one-dimensional long-period superstructure Cu3Pd (space group P4/mmm)
functional: DFT-r2SCAN
density: 9.96 g/cm³
energy above competing phases: -14 meV/atom
cohesive energy: 4.04 eV/atom
states at Fermi level: 0.26 per eV per atom

C3N2Zr5 (space group R-3m)
functional: DFT-r2SCAN
density: 6.81 g/cm³
energy above competing phases: 8 meV/atom
cohesive energy: 7.51 eV/atom
states at Fermi level: 0.21 per eV per atom